First-principles data

According to HSE06, HfOsP (space group P6̄2m) (geometry optimized at the r²SCAN level) has an areal ballistic conductance for transport normal to the (0001) plane of 0.595 ×10¹⁵ S/m², an areal ballistic conductance for transport normal to the (101̄0) plane of 0.297 ×10¹⁵ S/m², an areal ballistic conductance for transport normal to the (112̄0) plane of 0.294 ×10¹⁵ S/m² and an areal ballistic conductance for transport normal to the (101̄1) plane of 0.530 ×10¹⁵ S/m².
At the r²SCAN level, NaTl (space group Fd3̄m) (geometry optimized at the r²SCAN level) (remark: the lattice has imaginary phonons at 295 K in one or more functionals) shows an areal ballistic conductance for transport normal to the (001) plane of 0.264 ×10¹⁵ S/m², an areal ballistic conductance for transport normal to the (110) plane of 0.253 ×10¹⁵ S/m² and an areal ballistic conductance for transport normal to the (111) plane of 0.257 ×10¹⁵ S/m².
At the r²SCAN level, MgCu2-type SrAl2 (space group Fd-3m) (r2SCAN structure) shows an areal ballistic conductance for transport normal to the (001) plane of 0.583 ×10¹⁵ S/m², an areal ballistic conductance for transport normal to the (110) plane of 0.559 ×10¹⁵ S/m² and an areal ballistic conductance for transport normal to the (111) plane of 0.543 ×10¹⁵ S/m².
At the r²SCAN level, PtSn₄ (space group Ccce) (r²SCAN meta-GGA geometry, axes labelled b, a, c from longest to shortest) shows an areal ballistic conductance for transport normal to the (111) plane of 0.300 ×10¹⁵ S/m².
At the r²SCAN level, LuPt₂Si₂ (space group I4/mmm) (geometry optimized at the r²SCAN level) shows an areal ballistic conductance for transport normal to the (001) plane of 0.724 ×10¹⁵ S/m², an areal ballistic conductance for transport normal to the (100) plane of 0.619 ×10¹⁵ S/m², an areal ballistic conductance for transport normal to the (110) plane of 0.606 ×10¹⁵ S/m², an areal ballistic conductance for transport normal to the (101) plane of 0.651 ×10¹⁵ S/m² and an areal ballistic conductance for transport normal to the (111) plane of 0.625 ×10¹⁵ S/m².
At the r2SCAN+SOC level, YMgAg (space group P6̄2m) (geometry optimized at the r²SCAN level) shows an areal ballistic conductance for transport normal to the (0001) plane of 0.635 ×10¹⁵ S/m², an areal ballistic conductance for transport normal to the (101̄0) plane of 0.354 ×10¹⁵ S/m², an areal ballistic conductance for transport normal to the (112̄0) plane of 0.357 ×10¹⁵ S/m² and an areal ballistic conductance for transport normal to the (101̄1) plane of 0.619 ×10¹⁵ S/m².
According to RPBE, face-centered cubic Li (remark: not checked against measurements) has an areal ballistic conductance for transport normal to the (001) plane of 0.749 ×10¹⁵ S/m², an areal ballistic conductance for transport normal to the (110) plane of 0.795 ×10¹⁵ S/m², an areal ballistic conductance for transport normal to the (111) plane of 0.779 ×10¹⁵ S/m² and an average Sharvin conductance per unit area over all plane orientations of 0.777 ×10¹⁵ S/m².
According to LAK, C15b ZrCu₅ (geometry optimized at the r²SCAN level) has an areal ballistic conductance for transport normal to the (001) plane of 0.637 ×10¹⁵ S/m², an areal ballistic conductance for transport normal to the (110) plane of 0.673 ×10¹⁵ S/m² and an areal ballistic conductance for transport normal to the (111) plane of 0.657 ×10¹⁵ S/m².
According to PBEsol, Nb₃AsTe₃ (space group P6₃/m) (geometry optimized at the r²SCAN level) has an areal ballistic conductance for transport normal to the (0001) plane of 0.216 ×10¹⁵ S/m², an areal ballistic conductance for transport normal to the (101̄0) plane of 0.123 ×10¹⁵ S/m², an areal ballistic conductance for transport normal to the (112̄0) plane of 0.123 ×10¹⁵ S/m² and an areal ballistic conductance for transport normal to the (101̄1) plane of 0.205 ×10¹⁵ S/m².
According to r2SCAN+SOC, NaBa₂O (space group Cmme) (r2SCAN-relaxed structure, a < c < b) (remark: without dispersion, so weakly bound layers or chains may lie too far apart) has an areal ballistic conductance for transport normal to the (001) plane of 0.142 ×10¹⁵ S/m², an areal ballistic conductance for transport normal to the (100) plane of 0.176 ×10¹⁵ S/m², an areal ballistic conductance for transport normal to the (010) plane of 0.196 ×10¹⁵ S/m², an areal ballistic conductance for transport normal to the (110) plane of 0.190 ×10¹⁵ S/m², an areal ballistic conductance for transport normal to the (101) plane of 0.177 ×10¹⁵ S/m² and an areal ballistic conductance for transport normal to the (011) plane of 0.176 ×10¹⁵ S/m².
At the LAK level, MgRuSn4 (space group I4/mcm) (r2SCAN structure) shows an areal ballistic conductance for transport normal to the (001) plane of 0.228 ×10¹⁵ S/m², an areal ballistic conductance for transport normal to the (100) plane of 0.0950 ×10¹⁵ S/m², an areal ballistic conductance for transport normal to the (110) plane of 0.103 ×10¹⁵ S/m², an areal ballistic conductance for transport normal to the (101) plane of 0.157 ×10¹⁵ S/m² and an areal ballistic conductance for transport normal to the (111) plane of 0.143 ×10¹⁵ S/m².
At the PBEsol level, AgInSe2 (space group R-3m) (r2SCAN structure) (remark: it has a gap, or nearly one, in some functional, so may be no metal; the lattice has imaginary phonons at 295 K in one or more functionals) shows an areal ballistic conductance for transport normal to the (0001) plane of 0.248 ×10¹⁵ S/m², an areal ballistic conductance for transport normal to the (101̄0) plane of 0.204 ×10¹⁵ S/m², an areal ballistic conductance for transport normal to the (112̄0) plane of 0.205 ×10¹⁵ S/m² and an areal ballistic conductance for transport normal to the (101̄1) plane of 0.202 ×10¹⁵ S/m².